| compound | case | theory | remark | result |
|---|---|---|---|---|
| clean (110) surface of tungsten | surface W atom (bonded to 10 W, and to O of the adsorbate; 0.1 Å above the adsorbate-free surface's top heavy atom; one of 3 alike) beside reacted Si(nPr)(OMe)3 (split into C5H13O2Si (on W) and CH3O (on W)), adsorbed at an areal density of 0.67/nm² | PBEsol ΔSCF on r²SCAN+rVV10 geometries | its lab check passed, but had no case like this; other products may be lower | binding energy of the W 4f7/2 photoemission line (zero at the Fermi level, calibrated using one measured line) 31.43 eV; W 4f7/2 CLS relative to the substrate component 0.04 eV |
| metathesis reaction TaH2Br3 + SiH4 → TaH3Br2 + SiH3Br in the gas phase | - | ωB97X-D3(BJ) | - | ΔS of reaction at 1 bar and 298 K 27.7 J/(mol K); zero-point energy correction to the reaction enthalpy -1.4 kJ mol⁻¹ |
| amorphous 1:3:2 indium-gallium-zinc oxide | O atom (of a hydroxyl; neighbours In at 2.09 Å (which has 5 O), In at 2.16 Å (6 O); H at 0.986 Å; 0.99 Å from the defect) at interstitial H (charge +1; as a hydroxyl; nearest metals Ga at 2.4 Å, In at 2.5 Å, In at 2.5 Å, Zn at 2.7 Å and Ga at 2.9 Å), 1 eV broadening applied, energy calibrant: measured ZnO peak | r²SCAN with half a core hole | not checked against measurements; a learned potential made the glass | peak absorption cross section at the oxygen K edge (1st peak out of 3) 0.65 Mb; O K-edge XAS intensity at the top of peak 2 of 3 (as a cross section) 1.57 Mb; O K-edge XAS peak height (absolute cross section, 3rd of 3 peaks) 0.57 Mb |
| atomic I adsorbed on Al-terminated Al3Ti(110) precovered with 5.7 Al(CH3) per nm² | 1.4 nm² cell | rev-vdW-DF2 | the layer has a lower arrangement that the search missed; the search may have missed a lower arrangement of the layer | net charge of the adsorbed species by Bader analysis -0.67 e; work function change upon adsorption, ΔΦ 0.16 eV; upper end of the adsorbate's harmonic vibrational spectrum 101 cm-1 |
| a-InGaZnO4 with 6.9 surface OH sites per nm² | band of the antisymmetric Mo-O stretch of O bonded to Ga and Mo (mixed with the Ga-O stretch of O bonded to Ga and Mo; one mode per cell) at the reacting site after the step O-H* + O-MoO2Cl* → (O)2MoO2* + HCl (earlier: MoO2Cl2 binds at O-H and loses Cl as HCl), in-plane cell area of 1.2 nm² | GGA-PBEsol | such values missed their lab check in r2SCAN+rVV10; one small patch, and a learned potential made the glass; the product may have lower forms | harmonic frequency 744 cm-1 |
| bare Mo(110) | band of the symmetric Mo-O stretch of O bonded to C and two Mo (mixed with the Mo-C stretch of C bonded to Co, three Mo and O; one mode per cell) at the reacting site after the step CoCp(CO)2 → Co(C5H5)(CO)* + CO*, 1.1 nm² cell | r²SCAN+rVV10 | the product may have lower forms | average length of the stretching bonds 2.186 Å; longitudinal interatomic force constant (Cartesian IFC) of the bond 6.3 eV/Å²; contrib. of named motion to band 56 % |
| gas-phase conversion of TiHF3 to TiH2F2 via protonolysis by H2 with release of HF | - | ωB97X-D3(BJ) | - | r_Ti–H (new bond in product 1) 1.68 Å; BO_Mayer(Ti–H) of the new bond in product 1 0.97; q_Hirshfeld(Ti) in product 1 0.68 e; interatomic distance R(H-F) of the newly created bond in the second product 0.93 Å; Mayer bond index for the H-F bond formed in the second product 0.97 |
| bare Ru(0001) | band of the skeletal bend at C bonded to O and Ru (mixed with the skeletal bend at Ru bonded to C and 9 Ru; 2 modes per cell) at the reacting site after the step CoCp(CO)2 → Co(C5H5)(CO)* + CO*, 1.0 nm² cell | r²SCAN+rVV10 | such values missed their lab check in r2SCAN+rVV10; the product may have lower forms | position of the band's lowest-lying mode in the harmonic approximation 431 cm-1; harmonic frequency ω of the band's highest-frequency mode 436 cm-1 |